First-principles data

When CaFeOSe [Cmc21] is calculated with DFT-r2SCAN, the mean combined spin moment of each Fe atom and the polarization it induces is 4 μB.
When U₂CeTl₃Se₆ [No. 12] is calculated with r2SCAN+rVV10, the E_hull is 9 meV per atom, the atomization energy per atom is 4.62 eV atom⁻¹, the mass density is 7.74 g/cm³ and the heat of formation with spin-orbit effects included is -1.267 eV atom⁻¹.
When AuPdAg₂I₆ [No. 2] is calculated with r2SCAN+rVV10, the formation energy per atom is -0.2 eV atom⁻¹.
When Al₃Ga₄Mo₂ [No. 12] is calculated with DFT-r2SCAN, the N(EF) is 0.38 per eV per atom.